DFT results

the elementary step AlH3(N(CH3)3)* → AlH3* + N(CH3)3* over the Al/Co-terminated CoAl(110) slab was studied in harmonic transition-state theory on RPBE//rev-vdW-DF2 (remark: it probably has a faster way to split), where its log10 of the forward rate constant in s⁻¹ (200 °C) equals 8.3, its log10 of the forward rate constant in s⁻¹ (300 °C) equals 9.4, its log10 of the forward rate constant in s⁻¹ (400 °C) equals 10.1, its log10 of the backward rate constant in s⁻¹ (300 °C, per site at unit coverages) equals 11.8 and its log10 of the reaction probability per collision from the gas (300 °C) equals 0.0. the decomposition CH3CHNCH3* → CH3CNCH3* + H* over MnP-structured RhSi (011), Si termination, axes b < a < c was studied in harmonic transition-state theory on rev-vdW-DF2 (remark: this method missed its lab check on barriers), where its log10 of the forward rate constant in s⁻¹ (200 °C) equals 5.6, its log10 of the forward rate constant in s⁻¹ (300 °C) equals 6.7, its log10 of the forward rate constant in s⁻¹ (400 °C) equals 7.5, its log10 of the backward rate constant in s⁻¹ (300 °C, per site at unit coverages) equals 6.3 and its log10 of the reaction probability per collision from the gas (300 °C) equals 0.0. the decomposition of Mo(N(CH3)2)3* to Mo(N(CH3)2)2* and N(CH3)2* on the silicon-terminated (110) surface of Mo3Si was studied in harmonic transition-state theory on optB88-vdW//rev-vdW-DF2 (remark: the same calculation in rev-vdW-DF2 missed its lab check on barriers), where its log10 of the forward rate constant in s⁻¹ (200 °C) equals 8.0, its log10 of the forward rate constant in s⁻¹ (300 °C) equals 9.0, its log10 of the forward rate constant in s⁻¹ (400 °C) equals 9.6 and its log10 of the backward rate constant in s⁻¹ (300 °C, per site at unit coverages) equals 6.0. Within harmonic transition-state theory on r²SCAN+rVV10//rev-vdW-DF2, the reaction Ru(tmm)(CO)2* → Ru(tmm)(CO)* + CO* on Ru(10-11) (tmm: trimethylenemethane) (remark: the same calculation in rev-vdW-DF2 missed its lab check on barriers) is found to have a log10 of the forward rate constant in s⁻¹ (200 °C) of 9.0, a log10 of the forward rate constant in s⁻¹ (300 °C) of 9.9, a log10 of the forward rate constant in s⁻¹ (400 °C) of 10.5 and a log10 of the backward rate constant in s⁻¹ (300 °C, per site at unit coverages) of 5.8. Within harmonic transition-state theory on r²SCAN+rVV10//rev-vdW-DF2, the dissociation step MoO2(HBr)(NH2)(ad) → MoO2(NH2)(ad) + HBr(ad) on β-Mo2N(001) with mixed Mo/N termination (remark: the same calculation in rev-vdW-DF2 missed its lab check on barriers; only an estimate, as no saddle converged; further bonds break past the saddle) is found to have a log10 of the forward rate constant in s⁻¹ (200 °C) of 10.8, a log10 of the forward rate constant in s⁻¹ (300 °C) of 11.1, a log10 of the forward rate constant in s⁻¹ (400 °C) of 11.4 and a log10 of the backward rate constant in s⁻¹ (300 °C, per site at unit coverages) of 10.4. Rh(CH3)(CO)2* + H* → Rh(CO)2* + CH4* on Rh(111) was studied in harmonic transition-state theory on optB88-vdW//rev-vdW-DF2 (remark: the same calculation in rev-vdW-DF2 missed its lab check on barriers), where its log10 of the forward rate constant in s⁻¹ (200 °C, per site at unit coverages) equals 4.6, its log10 of the forward rate constant in s⁻¹ (300 °C, per site at unit coverages) equals 6.3, its log10 of the forward rate constant in s⁻¹ (400 °C, per site at unit coverages) equals 7.6 and its log10 of the backward rate constant in s⁻¹ (300 °C, per site at unit coverages) equals 3.3. Within harmonic transition-state theory on rev-vdW-DF2, hydrogen transfer from adsorbed CH4 to the Si-terminated TiSi(210) surface (b < c < a setting) to form adsorbed CH3 (remark: this method missed its lab check on barriers) is found to have a log10 of the forward rate constant in s⁻¹ (200 °C) of 1.5, a log10 of the forward rate constant in s⁻¹ (300 °C) of 3.3, a log10 of the forward rate constant in s⁻¹ (400 °C) of 4.6, a log10 of the backward rate constant in s⁻¹ (300 °C, per site at unit coverages) of 7.7 and a log10 of the reaction probability per collision from the gas (300 °C) of -8.9. Within harmonic transition-state theory on optB88-vdW//rev-vdW-DF2, the reaction Ni(acac)2* → Ni(CH3C(O)CC(CH3)O)(acac)* + H* on Al/Ni-terminated NiAl(110) precovered with 1.8 acac per nm² (1.64 nm² cell, acac: acetylacetonate) (remark: the same calculation in rev-vdW-DF2 missed its lab check on clean surfaces' barriers; may be too fast, as any rise to the separated fragments isn't counted) is found to have a log10 of the forward rate constant in s⁻¹ (200 °C) of 0.9, a log10 of the forward rate constant in s⁻¹ (300 °C) of 3.1, a log10 of the forward rate constant in s⁻¹ (400 °C) of 4.6 and a log10 of the reaction probability per collision from the gas (300 °C, if the layer doesn't block it) of 0.0. Within harmonic transition-state theory on optB88-vdW//rev-vdW-DF2, the reaction IrF6* + Si* → IrF5* + SiF* on Ir(111) (remark: the same calculation in rev-vdW-DF2 missed its lab check on barriers) is found to have a log10 of the forward rate constant in s⁻¹ (200 °C, per site at unit coverages) of 8.9, a log10 of the forward rate constant in s⁻¹ (300 °C, per site at unit coverages) of 9.6, a log10 of the forward rate constant in s⁻¹ (400 °C, per site at unit coverages) of 10.1 and a log10 of the backward rate constant in s⁻¹ (300 °C, per site at unit coverages) of -13.3. Within harmonic transition-state theory on rev-vdW-DF2, the reaction Zn(C2H5)* → Zn* + C2H5* on W(110) (remark: this method missed its lab check on barriers) is found to have a log10 of the forward rate constant in s⁻¹ (200 °C) of 9.6, a log10 of the forward rate constant in s⁻¹ (300 °C) of 10.0, a log10 of the forward rate constant in s⁻¹ (400 °C) of 10.2 and a log10 of the backward rate constant in s⁻¹ (300 °C, per site at unit coverages) of 4.9. Within harmonic transition-state theory on r²SCAN+rVV10//rev-vdW-DF2, the reaction Rh(acac)(CO)* → Rh(CO)* + acac* on Al/Rh-terminated RhAl(110) (acac: acetylacetonate) (remark: the same calculation in rev-vdW-DF2 missed its lab check on barriers) is found to have a log10 of the forward rate constant in s⁻¹ (200 °C) of 4.4, a log10 of the forward rate constant in s⁻¹ (300 °C) of 6.1, a log10 of the forward rate constant in s⁻¹ (400 °C) of 7.2 and a log10 of the backward rate constant in s⁻¹ (300 °C, per site at unit coverages) of 9.8. SiCl3N(CH3)2* ⟶ SiCl2N(CH3)2* + Cl* at the Si-terminated (011) facet of PtSi (lattice constants b < a < c) was studied in harmonic transition-state theory on optB88-vdW//rev-vdW-DF2 (remark: the same calculation in rev-vdW-DF2 missed its lab check on barriers), where its log10 of the forward rate constant in s⁻¹ (200 °C) equals 5.9, its log10 of the forward rate constant in s⁻¹ (300 °C) equals 7.1, its log10 of the forward rate constant in s⁻¹ (400 °C) equals 7.9, its log10 of the backward rate constant in s⁻¹ (300 °C, per site at unit coverages) equals -5.4 and its log10 of the reaction probability per collision from the gas (300 °C) equals -3.6. Within harmonic transition-state theory on rev-vdW-DF2, the fragmentation of adsorbed SiH3SiHSiH3 into SiH3SiH and SiH3 adspecies on Si-terminated CoSi2(111) (remark: this method missed its lab check on barriers; a bond is so stretched that an adsorbate may be little more than its pieces; the saddle has no imaginary mode on a rigid slab) is found to have a log10 of the forward rate constant in s⁻¹ (200 °C) of 11.0, a log10 of the forward rate constant in s⁻¹ (300 °C) of 11.3 and a log10 of the forward rate constant in s⁻¹ (400 °C) of 11.5. Within harmonic transition-state theory on optB88-vdW//rev-vdW-DF2, the reaction AlH(Cp)* → Al(Cp)* + H* on Al-terminated Al3Ti(110) (remark: the same calculation in rev-vdW-DF2 missed its lab check on barriers) is found to have a log10 of the forward rate constant in s⁻¹ (200 °C) of 9.1, a log10 of the forward rate constant in s⁻¹ (300 °C) of 9.9, a log10 of the forward rate constant in s⁻¹ (400 °C) of 10.4 and a log10 of the backward rate constant in s⁻¹ (300 °C, per site at unit coverages) of 10.4. CH3CHO* + O* → CH3CO* + OH* on Mo(110) was studied in harmonic transition-state theory on r²SCAN+rVV10//rev-vdW-DF2 (remark: the same calculation in rev-vdW-DF2 missed its lab check on barriers; a lower path, on which other bonds change too, may exist), where its log10 of the forward rate constant in s⁻¹ (200 °C, per site at unit coverages) equals -2.7, its log10 of the forward rate constant in s⁻¹ (300 °C, per site at unit coverages) equals 0.0, its log10 of the forward rate constant in s⁻¹ (400 °C, per site at unit coverages) equals 2.0 and its log10 of the backward rate constant in s⁻¹ (300 °C, per site at unit coverages) equals 4.6. Within harmonic transition-state theory on r²SCAN+rVV10//rev-vdW-DF2, chain-C6(ad) → CCCC(ad) + C2(ad) on the Si termination of NbSi2(10-12) (chain-C6: a chain of bare carbon atoms) (remark: the same calculation in rev-vdW-DF2 missed its lab check on barriers) is found to have a log10 of the forward rate constant in s⁻¹ (200 °C) of 3.8, a log10 of the forward rate constant in s⁻¹ (300 °C) of 5.5, a log10 of the forward rate constant in s⁻¹ (400 °C) of 6.8 and a log10 of the backward rate constant in s⁻¹ (300 °C, per site at unit coverages) of 2.7. Within harmonic transition-state theory on rev-vdW-DF2, the elementary step H2O2* + * → OOH* + H* on Cu(111) (remark: this method missed its lab check on barriers; a lower path, on which other bonds change too, may exist) is found to have a log10 of the forward rate constant in s⁻¹ (200 °C) of 4.5, a log10 of the forward rate constant in s⁻¹ (300 °C) of 5.8, a log10 of the forward rate constant in s⁻¹ (400 °C) of 6.7, a log10 of the backward rate constant in s⁻¹ (300 °C, per site at unit coverages) of 5.5 and a log10 of the reaction probability per collision from the gas (300 °C) of -6.2. Within harmonic transition-state theory on optB88-vdW//rev-vdW-DF2, the reaction CH3CH2CH3* → CH3CHCH3* + H* on Si-terminated C49-TiSi2(021) (axes a < c < b) (remark: the same calculation in rev-vdW-DF2 missed its lab check on barriers) is found to have a log10 of the forward rate constant in s⁻¹ (200 °C) of -2.3, a log10 of the forward rate constant in s⁻¹ (300 °C) of 0.2, a log10 of the forward rate constant in s⁻¹ (400 °C) of 2.0, a log10 of the backward rate constant in s⁻¹ (300 °C, per site at unit coverages) of -1.4 and a log10 of the reaction probability per collision from the gas (300 °C) of -11.8. Within harmonic transition-state theory on RPBE//rev-vdW-DF2, the reaction (CH3)2NNH2* → N(CH3)2* + NH2* on N/Ti-terminated TiN(100) is found to have a log10 of the forward rate constant in s⁻¹ (200 °C) of 9.4, a log10 of the forward rate constant in s⁻¹ (300 °C) of 10.1, a log10 of the forward rate constant in s⁻¹ (400 °C) of 10.5, a log10 of the backward rate constant in s⁻¹ (300 °C, per site at unit coverages) of -7.6 and a log10 of the reaction probability per collision from the gas (300 °C) of -8.2. RuF5* + SiH3* → RuF4* + SiH3F* on Ru/Si-terminated RuSi(110) (CsCl-type) was studied in harmonic transition-state theory on r²SCAN+rVV10//rev-vdW-DF2 (remark: the same calculation in rev-vdW-DF2 missed its lab check on barriers; the saddle has no imaginary mode on a rigid slab; further bonds break past the saddle), where its log10 of the forward rate constant in s⁻¹ (200 °C, per site at unit coverages) equals -2.8, its log10 of the forward rate constant in s⁻¹ (300 °C, per site at unit coverages) equals -0.6, its log10 of the forward rate constant in s⁻¹ (400 °C, per site at unit coverages) equals 0.9 and its log10 of the backward rate constant in s⁻¹ (300 °C, per site at unit coverages) equals -6.9. Within harmonic transition-state theory on rev-vdW-DF2, the reaction Ti(CH3CH(CH3)O)4* → Ti(CH3CH(CH3)O)3(CH3C(CH3)O)* + H* on Al-terminated γ-TiAl(110) (remark: this method missed its lab check on barriers) is found to have a log10 of the forward rate constant in s⁻¹ (200 °C) of -1.4, a log10 of the forward rate constant in s⁻¹ (300 °C) of 1.3, a log10 of the forward rate constant in s⁻¹ (400 °C) of 3.2, a log10 of the backward rate constant in s⁻¹ (300 °C, per site at unit coverages) of 2.3 and a log10 of the reaction probability per collision from the gas (300 °C) of 0.0. the reaction CH3CH2CH* → CH3CH2C* + H* on Si-terminated tetragonal MoSi2(112) was studied in harmonic transition-state theory on rev-vdW-DF2 (remark: this method missed its lab check on barriers), where its log10 of the forward rate constant in s⁻¹ (200 °C) equals 6.7, its log10 of the forward rate constant in s⁻¹ (300 °C) equals 7.8, its log10 of the forward rate constant in s⁻¹ (400 °C) equals 8.6 and its log10 of the backward rate constant in s⁻¹ (300 °C, per site at unit coverages) equals 4.1. Within harmonic transition-state theory on RPBE//rev-vdW-DF2, the reaction Co(CH2CHCH2)(CO)3* → Co(CH2CHCH)(CO)3* + H* on Co/Si-terminated CoSi(100) is found to have a log10 of the forward rate constant in s⁻¹ (200 °C) of 11.9, a log10 of the forward rate constant in s⁻¹ (300 °C) of 12.3, a log10 of the forward rate constant in s⁻¹ (400 °C) of 12.5, a log10 of the backward rate constant in s⁻¹ (300 °C, per site at unit coverages) of 9.5 and a log10 of the reaction probability per collision from the gas (300 °C) of -6.2. Within harmonic transition-state theory on optB88-vdW//rev-vdW-DF2, the reaction Al(Me-amd)Cl2* → Al(Me-amd)Cl* + Cl* on Al-terminated θ-CuAl2(001) (Me-amd: N,N'-dimethylacetamidinate) (remark: the same calculation in rev-vdW-DF2 missed its lab check on barriers) is found to have a log10 of the forward rate constant in s⁻¹ (200 °C) of 8.5, a log10 of the forward rate constant in s⁻¹ (300 °C) of 9.3, a log10 of the forward rate constant in s⁻¹ (400 °C) of 9.9, a log10 of the backward rate constant in s⁻¹ (300 °C, per site at unit coverages) of 8.3 and a log10 of the reaction probability per collision from the gas (300 °C) of 0.0. Within harmonic transition-state theory on r²SCAN+rVV10//rev-vdW-DF2, C2 dissociation (C2* → 2 C*) on the mixed Ni/Si termination of NiSi(111) (remark: the same calculation in rev-vdW-DF2 missed its lab check on barriers) is found to have a log10 of the forward rate constant in s⁻¹ (200 °C) of -9.0, a log10 of the forward rate constant in s⁻¹ (300 °C) of -5.1 and a log10 of the forward rate constant in s⁻¹ (400 °C) of -2.3. the TaN(10-11) surface reaction Ta(NH3)Cl4* → Ta(NH3)Cl3* + Cl* (ε phase, N-terminated slab) was studied in harmonic transition-state theory on RPBE//rev-vdW-DF2 (remark: the saddle is mainly another motion than the bond's breaking), where its log10 of the forward rate constant in s⁻¹ (200 °C) equals 10.7, its log10 of the forward rate constant in s⁻¹ (300 °C) equals 11.1, its log10 of the forward rate constant in s⁻¹ (400 °C) equals 11.4 and its log10 of the backward rate constant in s⁻¹ (300 °C, per site at unit coverages) equals 2.7. the surface dissociation step Hf(NH2)I2* + * → Hf(NH2)I* + I* on Hf/N-terminated HfN(100) was studied in harmonic transition-state theory on optB88-vdW//rev-vdW-DF2 (remark: the same calculation in rev-vdW-DF2 missed its lab check on barriers), where its log10 of the forward rate constant in s⁻¹ (200 °C) equals 11.7, its log10 of the forward rate constant in s⁻¹ (300 °C) equals 11.8 and its log10 of the forward rate constant in s⁻¹ (400 °C) equals 11.9.